{"formula": "amorphous InGaZnO4 (cooled at 3 K/ps)", "case": "O atom (bonded to 3 In; 3.92 Å from the defect) at an O vacancy holding one H (charge +1; as H on metal; the missing O was bonded to 1 In, 1 Ga and 2 Zn; nearest metals Ga at 1.9 Å, Zn at 2.1 Å, Zn at 2.5 Å, In at 2.6 Å and Ga at 3.5 Å)", "xc": "r²SCAN", "remark": "not checked against measurements; a learned potential made the glass; without the cell's charged background, about 0.2 eV higher per unit of positive charge; with the core hole its sign may differ", "initial-state O 1s binding-energy shift (relative to its element's mean in the defect-free film) [eV]": -0.55, "initial-state O 1s binding-energy shift (relative to the same atom without the defect) [eV]": 0.02}